{"compound": "LiNi2H3", "space_group": "P3112", "method": "r2SCAN", "density [g/cm^3]": 5.52, "energy relative to the most stable decomposition products [meV per atom]": 65, "crystal binding energy relative to isolated atoms [eV per atom]": 3.16, "DOS at the Fermi level [per eV per atom]": 0.25}
{"compound": "ZnNiMnF6", "space_group": "P42nm", "method": "r²SCAN+U", "maximum on-site magnetic moment [μB]": 4.25, "magnetic polarization J [T]": 0.33, "energy gain of the FM state over the most stable alternative spin configuration [meV per magnetic atom]": -13}
{"compound": "cubic Sr3BeO4", "space_group": "P-43m", "method": "r²SCAN+rVV10", "magnetic moment [μB/atom]": 0.00}
{"compound": "tetragonal CsCrFeP2", "space_group": "I-4m2", "method": "PBEsol", "volume per atom [Å³/atom]": 20.6}
{"compound": "tetragonal ZnBe2N2", "space_group": "I-4m2", "method": "BEEF-vdW", "density [g/cm^3]": 3.90}
{"compound": "tetragonal Ti2TaTc", "space_group": "P4mm", "method": "r²SCAN+rVV10", "maximum on-site magnetic moment [μB]": 0.51, "magnetic polarization J [T]": 0.25, "modulus of the electron spin polarization P(E_F) [%]": 24, "energy gain of the FM state over the most stable alternative spin configuration [meV per magnetic atom]": 6.4}
{"compound": "monoclinic Cs2AuBrCl6", "space_group": "C2/m", "method": "r²SCAN+rVV10", "magnetic moment [μB/atom]": 0.00}
{"compound": "cubic Mn2RhPd", "space_group": "Fm-3m", "method": "r2SCAN", "density [g/cm^3]": 9.14, "energy relative to the most stable decomposition products [meV per atom]": 20, "crystal binding energy relative to isolated atoms [eV per atom]": 4.46, "DOS at the Fermi level [per eV per atom]": 0.31}
{"compound": "tetragonal Ra2NdBiO6", "space_group": "I4/m", "method": "r2SCAN", "O2 release energy [eV per molecule]": 4.23, "mass of O2 liberated in step 1 per unit mass of starting material [%]": 1.8}
{"compound": "orthorhombic MgBeH4", "space_group": "Cmcm", "method": "r2SCAN", "density [g/cm^3]": 1.16, "energy relative to the most stable decomposition products [meV per atom]": 13, "crystal binding energy relative to isolated atoms [eV per atom]": 2.64}
{"compound": "monoclinic Be6O3(BO3)2", "space_group": "C2/c", "method": "r2SCAN", "volume per atom [Å³/atom]": 7.6}
{"compound": "monoclinic BiScSe3", "space_group": "P21/m", "system": "nonmagnetic calculation", "method": "r²SCAN+rVV10", "volume per atom [Å³/atom]": 26.8}
{"compound": "triclinic Sr2Ni(SeO3)3", "space_group": "P-1", "method": "r²SCAN+U", "density [g/cm^3]": 4.54, "energy relative to the most stable decomposition products [meV per atom]": -8}
{"compound": "trigonal Ge2Sb2Te4Se", "space_group": "P-3m1", "method": "r²SCAN+D4", "volume per atom [Å³/atom]": 30.4}
{"compound": "half-Heusler LiMgBi", "space_group": "F-43m", "method": "r²SCAN+rVV10", "density [g/cm^3]": 5.22, "energy relative to the most stable decomposition products [meV per atom]": 178, "crystal binding energy relative to isolated atoms [eV per atom]": 2.34}
{"compound": "trigonal Sr2OTe", "space_group": "P3121", "method": "HSE06", "calculated band gap [eV]": 3.30}
{"compound": "hexagonal tricobalt nitride", "space_group": "P6322", "method": "r2SCAN", "maximum on-site magnetic moment [μB]": 1.35, "magnetic polarization J [T]": 0.00, "modulus of the electron spin polarization P(E_F) [%]": 0.0, "energy gain of the FM state over the most stable alternative spin configuration [meV per magnetic atom]": -21}
{"compound": "tetragonal KNiFeF6", "space_group": "P42/mmc", "method": "r2SCAN", "density [g/cm^3]": 3.65, "energy relative to the most stable decomposition products [meV per atom]": 22, "crystal binding energy relative to isolated atoms [eV per atom]": 4.33}
{"compound": "rhombohedral Fe3CoAs", "space_group": "R3m", "method": "r2SCAN", "density [g/cm^3]": 8.41, "energy relative to the most stable decomposition products [meV per atom]": 130, "crystal binding energy relative to isolated atoms [eV per atom]": 4.34, "DOS at the Fermi level [per eV per atom]": 0.52}
{"compound": "tetragonal bismuth cobaltite", "space_group": "P4mm", "method": "r2SCAN", "bulk modulus B [GPa]": 87}
{"compound": "monoclinic WReB", "space_group": "C2/m", "method": "r2SCAN", "bulk modulus B [GPa]": 370}
{"compound": "KU4O9(OH)3", "space_group": "R3", "method": "r²SCAN+U", "bulk modulus B [GPa]": 47}
{"compound": "trigonal RbAu3Se2", "space_group": "P-3m1", "method": "r2SCAN", "electronic contribution to the dielectric constant from r2SCAN": 5.89}
{"compound": "cubic ZnNiTe", "space_group": "F-43m", "method": "HSE06 with spin-orbit coupling", "spin–orbit lowering of the HSE06 gap E_g [eV]": 0.00}
{"compound": "orthorhombic ScSeI", "space_group": "Pmmn", "method": "r²SCAN+rVV10", "volume per atom [Å³/atom]": 30.8}
{"compound": "tetragonal Rb2MgMnF6", "space_group": "P4/mmm", "method": "r²SCAN+U", "density [g/cm^3]": 4.23, "energy relative to the most stable decomposition products [meV per atom]": 1}
{"compound": "cubic MnCr4GeSe8", "space_group": "F-43m", "method": "the learned potential PET-OMATPES, at its own relaxed structure and not DFT's", "volume V after geometry optimisation with a machine-learned force field [Å³/atom]": 22.11, "formation energy from a machine learning potential at its own optimized geometries [eV per atom]": -0.845, "ΔE_MLIP vs. competing phases (all phases MLIP-relaxed) [meV per atom]": 23}
{"compound": "tetragonal NaAlCrF6", "space_group": "P42nm", "method": "r²SCAN+U", "remark": "the magnetic order is undecided", "magnetic moment [μB/atom]": 0.44}
{"compound": "tetragonal BaCuSe2", "space_group": "I4/mmm", "method": "r2SCAN", "calculated direct band gap [eV]": 1.02}
{"compound": "triclinic Fe3TiO6", "space_group": "P1", "method": "r²SCAN+U", "density [g/cm^3]": 4.99, "energy relative to the most stable decomposition products [meV per atom]": 34}
{"compound": "Rb2HfOF4", "space_group": "Pnma", "method": "DD-r²SCANH with spin-orbit coupling", "calculated band gap [eV]": 9.37}
{"compound": "Sr2CaWO6", "space_group": "Fm-3m", "method": "r²SCANh", "enthalpy of formation [eV per atom]": -2.98}